Calculated properties

Bi₃S₄ (#11) | r2SCAN | signed spin polarisation of the current (majority +, minority −) 0.0 % | smallest unscreened plasma frequency for any polarisation direction 1.11 eV | maximum plasma frequency over all directions 4.99 eV | electron mean free path–resistivity product λρ_0 30.5 10⁻¹⁶ Ω m² | best-axis ρλ product 19.6 10⁻¹⁶ Ω m² | highest ρλ among the transport axes 175.2 10⁻¹⁶ Ω m²
NaAlSeS (Pna21) | r2SCAN+rVV10 | V/N 24 A^3/atom
BaPoO₃ (#161) | a calculation of effective masses (r2SCAN on HSE06's structure, without spin-orbit coupling) | averaged hole mass from the r2SCAN meta-GGA 1.18 mₑ | m*_DOS,e 1.88 mₑ | effective electron mass mn* in the direction of lowest mass 0.65 mₑ | electron effective mass in the heaviest direction 0.84 mₑ | energy separation to the next conduction band at the CBM 0.07 eV | hole density-of-states effective mass 1.15 mₑ
Sr₃As₁₁P₃ (#1) | r2SCAN+rVV10 | magnetization M 0.0 μB/atom
La₂Zn₅Sn (#63) | r2SCAN+rVV10 | D_calc 7.06 g/cm3 | signed distance to the hull of all other phases (positive above) -2 meV per atom | cohesion energy 3.07 eV per atom | electronic DOS g(EF) 0.47 per eV per atom
La₂ZnO₄ (#139) | r2SCAN | enthalpy of formation -3.0 eV per atom
CsBaAs (Pnma) | r2SCAN+rVV10 | D_calc 4.74 g/cm3 | signed distance to the hull of all other phases (positive above) -65 meV per atom | cohesion energy 3.04 eV per atom
Mn₂BiSb (#187) | r2SCAN | magnetization M 1.9 μB/atom
LaTiNbO₆ (#143) | PET-OMat, Reuss's bound at 300 K (on a structure that the potential relaxed and DFT didn't) | MLIP-predicted bulk modulus (Reuss average) at 300 K 117 GPa
Ca₂Mg₂Zn (#139) | PBEsol | magnetization M 0.0 μB/atom
ordered Mg₃.₅Hg₀.₅Ta₂O₉ (#143) | r2SCAN+rVV10 | D_calc 6.97 g/cm3 | signed distance to the hull of all other phases (positive above) 25 meV per atom | cohesion energy 6.21 eV per atom
Cs₂MoBr₆ (#139) | r2SCAN+rVV10 | magnetization M 0.0 μB/atom